MS0 gives Fr3KCl4 in #65 (remark: doubtful) a hole effective mass (harmonic mean over directions) of 1.463 m0.
r²SCAN predicts that RbK2Bi in P-6m2 (remark: doubtful) has a hole effective mass (harmonic mean over directions) of 1.553 m0.
r²SCAN gives NaLi2Sc6Nb3N12 in #42 (remark: doubtful) a hole effective mass (harmonic mean over directions) of 1.206 m0.
r²SCAN gives Pb4SSe3 in #12 (remark: doubtful) a hole effective mass (harmonic mean over directions) of 0.140 m0.
PBEsol gives AlInV2O8 in C2/m (remark: doubtful) a hole effective mass (harmonic mean over directions) of 1.975 m0.
MS1 gives SnPbHgO2Cl2 in Cm (remark: doubtful) a hole effective mass (harmonic mean over directions) of 1.650 m0.
r2SCAN+rVV10 predicts that AlGa5Te6 in Cm has a hole effective mass (harmonic mean over directions) of 0.239 m0.
PBEsol predicts that Li2HgSiSe4 in #121 has a hole effective mass (harmonic mean over directions) of 1.269 m0, a Hill-averaged shear modulus G_H of 14.11 GPa, a Young's modulus (Voigt–Reuss–Hill average) of 37.61 GPa, a C11 of 55.45 GPa and a C12 of 37.60 GPa.
r²SCAN predicts that Rb2InBiBr6 in #146 has a hole effective mass (harmonic mean over directions) of 0.233 m0.
WC predicts that Mg2HgZnSe4 in #121 has a hole effective mass (harmonic mean over directions) of 0.343 m0, a Hill-averaged shear modulus G_H of 15.69 GPa, a Young's modulus (Voigt–Reuss–Hill average) of 42.94 GPa, a C11 of 68.53 GPa, a C12 of 49.62 GPa and a C13 of 47.38 GPa.
LDA predicts that ScTlGeBr6 in #149 (remark: doubtful) has a hole effective mass (harmonic mean over directions) of 5.852 m0.
OFR2 predicts that AgAu3In4O8 in #166 (remark: doubtful: the gap is so narrow that the bands may be inverted) has a hole effective mass (harmonic mean over directions) of 0.517 m0.